Task: estimate the HSEsol result for substitutional cadmium on the gold site (Cd_Au) in cubic Au3Cu in No. 221 (sublattice concentration 1/24).
Answer: DOS within ~0.4 eV of EF 0.245 states/eV per atom

Task: estimate the GGA-PBEsol result for a neutral tantalum-on-vanadium antisite defect (Ta_V) in cubic TaVFe4 in No. 216 (calculated in a cell of 24 atoms) (remark: doubtful).
Answer: DOS within ~0.4 eV of EF 1.359 states/eV per atom, electron spin polarization in an energy window around EF -3.49 %, net spin magnetization integrated over the cell 10.64 μB and largest atomic spin magnetic moment 0.952 μB

Task: estimate the WC result for substitutional magnesium on the titanium site (Mg_Ti) in L12 TiAl3 (sublattice concentration 1/8).
Answer: DOS within ~0.4 eV of EF 0.539 states/eV per atom

Q: What does LDA give for orthorhombic Ru2Al3 in No. 69?
A: The DOS within ~0.4 eV of EF is 0.355 states/eV per atom.

Task: estimate the optB88-vdW result for a neutral Ga-on-Mo antisite in Mo6PtGa in Pm-3 (32-atom cell).
Answer: DOS within ~0.4 eV of EF 0.723 states/eV per atom

Q: What does HSE06 give for substitutional carbon on the boron site (C_B) in cubic NpB12 in No. 225 (C doping level: 8.33%)?
A: The DOS within ~0.4 eV of EF is 0.104 states/eV per atom, the electron spin polarization in an energy window around EF is -15.40 %, the net spin magnetization integrated over the cell is 3.834 μB and the largest atomic spin magnetic moment is 3.165 μB.

Task: estimate the r²SCAN result for Mo2Sb3 in C2/m (remark: doubtful: the average over energy may be far from the value at the Fermi level itself, and can even change the other way).
Answer: DOS within ~0.4 eV of EF 0.452 states/eV per atom

Q: What does HISS give for NiAs-type ScTe in P63/mmc?
A: The DOS within ~0.4 eV of EF is 0.431 states/eV per atom.

Q: What does AM05 give for Ge substituting for In in In2AlTe4 in I-42m (1 in 8)?
A: The DOS within ~0.4 eV of EF is 0.249 states/eV per atom.

Task: estimate the r2SCAN+SOC result for tetragonal Sr4Nb3O10 in No. 139.
Answer: DOS within ~0.4 eV of EF 0.252 states/eV per atom

Q: What does OFR2 give for La2Rh3Ge in R-3m?
A: The DOS within ~0.4 eV of EF is 0.529 states/eV per atom.

Task: estimate the HISS result for a neutral antimony interstitial (Sb_i) in monoclinic Pd7InSb2As2 in No. 12 (calculated in a cell of 48 atoms).
Answer: DOS within ~0.4 eV of EF 0.263 states/eV per atom

Task: estimate the GGA-PBEsol result for cubic Cr12AlGaGe2 in No. 202.
Answer: DOS within ~0.4 eV of EF 0.695 states/eV per atom and energy relative to the composition-weighted average of Cr6GaGe and Cr6AlGe in their Pm-3 forms -1.008 meV atom⁻¹

Task: estimate the r2SCAN+D4 result for a neutral Ag-on-Ca antisite in CaMg2LaAg4 in R-3m (32-atom cell).
Answer: DOS within ~0.4 eV of EF 0.512 states/eV per atom

Task: estimate the LDA result for substitutional mercury on the aluminum site (Hg_Al) (site 3 of 8) in orthorhombic Ti2TaMoAl8 in No. 25 (sublattice concentration 1/16).
Answer: DOS within ~0.4 eV of EF 0.541 states/eV per atom

Task: estimate the HISS result for a neutral N vacancy in LaRuNAs in P4/nmm (32-atom cell).
Answer: DOS within ~0.4 eV of EF 0.292 states/eV per atom

Q: What does GAM give for tetragonal ZrPd2Si2 in No. 139?
A: The DOS within ~0.4 eV of EF is 0.476 states/eV per atom.

Task: estimate the GGA-PBEsol result for cubic CsFeF3 in No. 221.
Answer: DOS within ~0.4 eV of EF 0.688 states/eV per atom, electron spin polarization in an energy window around EF -100 % and largest atomic spin magnetic moment 3.560 μB

Task: estimate the optB88-vdW result for substitutional selenium on the sulfur site (Se_S) (site 2 of 8) in trigonal Hf4ZrS8Te2 in No. 156 (sublattice concentration 1/24).
Answer: DOS within ~0.4 eV of EF 0.237 states/eV per atom

Task: estimate the HSE03 result for a neutral copper vacancy defect (Vac_Cu) in tetragonal Ta2CuAl5 in No. 123 (calculated in a cell of 32 atoms).
Answer: DOS within ~0.4 eV of EF 0.423 states/eV per atom

Q: What does LDA give for a neutral aluminum vacancy defect (Vac_Al) (site 4 of 5) in tetragonal Ca2AgAl7 in No. 99 (calculated in a cell of 40 atoms)?
A: The DOS within ~0.4 eV of EF is 0.311 states/eV per atom.

Task: estimate the GGA-PBEsol result for a neutral nickel-on-hafnium antisite defect (Ni_Hf) in tetragonal Hf2PdNi3Al2 in No. 115 (calculated in a cell of 32 atoms).
Answer: DOS within ~0.4 eV of EF 0.633 states/eV per atom

Q: What does HSEsol give for WNi12Zn3 in P4/mmm?
A: The DOS within ~0.4 eV of EF is 0.290 states/eV per atom, the electron spin polarization in an energy window around EF is -28.12 % and the largest atomic spin magnetic moment is 0.625 μB.

Task: estimate the r²SCAN result for Nb2VMo in Fm-3m.
Answer: DOS within ~0.4 eV of EF 1.215 states/eV per atom